First-principles data

LAK on r²SCAN geometries gives an In atom (neighbours O at 2.07, 2.13, 2.15, 2.18 and 2.22 Å; nearest metal In at 2.93 Å; 5.6 Å from the defect) at an O vacancy holding one H (charge 0; as H on metal; the missing O was bonded to 3 In; nearest metals In at 1.8 Å, In at 2.3 Å, In at 2.3 Å, Zn at 3.1 Å and In at 3.5 Å) in amorphous indium zinc oxide with an atomic In:Zn ratio of 2:1 (remark: not checked against measurements; a learned potential made the glass; it may ionize in a larger cell; the isotropic part lacks core polarization; this form is never the stable one in HSE06) an isotropic ¹¹⁵In HFCC of 40.2 MHz, a ¹¹⁵In HFCC (smallest-magnitude principal component) of 38.6 MHz, an intermediate-magnitude principal value of the ¹¹⁵In hyperfine tensor of 38.8 MHz and a principal value of A(¹¹⁵In) with the largest magnitude of 43.1 MHz.

PBE0-D3(BJ) on r²SCAN+rVV10 geometries gives the reaction Hf-O + NH3 → Hf-NH2 + H-O of one molecule with one Hf-O bond in non-crystalline Hf2Si2O5N2 (single representative site, Hf-O length 2.33 Å, attacked Hf coordination 5 O + 2 N, leaving O coordination 1 Si + 2 Hf, angles at O of 87 and 108 deg to the bond) (remark: barely checked against measurements; a learned potential made the glass; other bonds change too; probably about 0.2 eV too low, to judge by coupled cluster on molecules; the search is unsure in glasses with a metal; the attacked bond doesn't fully break) an energy of the transition state with respect to the separated reactants (free molecule and glass) of 1.50 eV.